Simulation summary

[r2SCAN+rVV10] α-cristobalite SiO₂(101) with a single-silanol density of 4.9 nm⁻², band of the torsion of OH bonded to Hf (one mode per cell) at the reacting site before the step Hf-O-H* + AlMe3 → Hf-O-AlMe2* + CH4 (earlier: HfCl4 binds at O-H and loses Cl as HCl, then H2O replaces the grafted group's Cl with OH, releasing HCl (three times)), 1.6 nm² cell (remark: such values missed their lab check in r2SCAN+rVV10; less sure, as it couples to atoms that were held): harmonic normal-mode frequency = 429 cm^-1, harmonic frequency of the deuterated isotopologue (D replacing H) = 327 cm^-1